TiVMo2N4 (space group P3m1), Sn substituting for V, 1 in 4 by HSE (remark: doubtful: it includes the strain energy of another functional's geometry) => substitutional energy 5.49 eV
SnSi2Ge3 (space group Pmm2) by HSE => theoretical largest energy gap near the Fermi level 0.447 eV, theoretical occupied-unoccupied gap 0.447 eV
IrLa2Ge3 (space group P6/mmm) by MVS => average DOS within approximately ±0.4 eV of the Fermi level 0.392 states/eV per atom
ζ′-SnAu5, Rh substitutional on Sn, 25% Rh by r2SCAN+SOC => average DOS within approximately ±0.4 eV of the Fermi level 0.376 states/eV per atom
BaMg2Au (space group R3m), Pd substituting for Au, 1 in 8 by r²SCAN => average DOS within approximately ±0.4 eV of the Fermi level 0.660 states/eV per atom
(010) CsBC2F8 surface (space group P2_1/m), 11.3 Å film by N12 => ionization potential (IP) 7.45 eV
LaY4Al5 (space group P4/mmm), neutral Y vacancy (site 1 of 2), 40-atom cell by DFT-LDA => average DOS within approximately ±0.4 eV of the Fermi level 0.599 states/eV per atom
MgCd3Se4 (space group P-43m) by HSE => theoretical E_gap 1.98 eV
CoTl2MgF6 (space group Fm-3m), Cu substitutional on Co, 1 in 4 by GGA-PBEsol (remark: doubtful: the cells may be in different spin or electronic states, so their differences needn't come from the stated change) => near-EF spin polarization -63.69 %, net magnetic moment of the simulation cell (spin only) 8.867 μ_B
NiZrSi (space group Pnma), neutral interstitial P atom, 24-atom cell by HSE => average DOS within approximately ±0.4 eV of the Fermi level 0.312 states/eV per atom
CaP4 (space group P2_1/c), neutral P vacancy (4-fold site), 30-atom cell, Ca-rich by HSE => ΔEf 1.03 eV
(001) VMg4O5 surface (space group I4/m), 6.4 Å film by r2SCAN+D3(BJ)-ATM (remark: not the ground state) => largest local spin magnetic moment μ_spin 2.391 μ_B
Mg5VO6 (space group C2/m), (010) surface, 4.5 Å film by r2SCAN+D3(BJ)-ATM => magnetic moment 0.18 Bohr magnetons per atom
Zn3S2Te (space group Imm2), (010) surface, 11.9 Å film by r²SCAN => electron affinity (EA) 3.49 eV
low-temperature chromic iodide, 2D slab, 1 layer by PBEsol+DMFT => long-time d-shell moment in the paramagnet (maximum over sites) 3.366 μ_B, largest equal-time local magnetic moment of any d shell 3.548 μ_B
Sn2CuAu2Ni (space group Immm) by r2SCAN+rVV10 => average DOS within approximately ±0.2 eV of the Fermi level 0.409 states/eV per atom